| Crystal | System | Method | Remark | ²³Na HFC principal value Ai (smallest in magnitude) [MHz] | Principal component of the sodium-23 hyperfine interaction with the second-largest magnitude [MHz] | A(²³Na) principal component of largest magnitude [MHz] |
|---|---|---|---|---|---|---|
| MgO | Na_Mg–N_O center, charge +3, spin 1/2, about C1 symmetry, nucleus: Na with 5 O at 2.13 to 2.27 Å and 1 N at 2.31 Å, part of the defect, 2.31 Å from the atom with the most spin | DFT-HSE06 | the isotropic part lacks core polarization | -3.77 | -5.32 | -6.47 |